{"compound": "NiAuAl2", "space_group": "P3m1", "method": "GGA-PBEsol", "density of states within about 0.2 eV of the Fermi energy [states/eV per atom]": 0.427, "average band velocity magnitude at EF [10⁵ m/s]": 5.950, "VRH shear modulus G [GPa]": 35.18, "Young's modulus (Voigt–Reuss–Hill average) [GPa]": 96.67, "elastic stiffness constant C11 [GPa]": 158.9, "elastic stiffness constant C12 [GPa]": 105.6}
{"compound": "monoclinic ordered ZnS0.25Se0.5Te0.25", "space_group": "No. 12", "method": "HSE06 hybrid DFT", "density of states within about 0.2 eV of the Fermi energy [states/eV per atom]": 0.089}